Computed values

[HSE] Cu2 In2 Pt2 Ti1 Zr1 (#115): elastic constant C33 = 180.8 GPa, elastic constant C44 = 59.45 GPa, ν_VRH = 0.383, vL (polycrystal) = 4.331 km s⁻¹, polycrystalline transverse sound velocity = 1.887 km s⁻¹, Debye temperature (elastic) = 249.1 K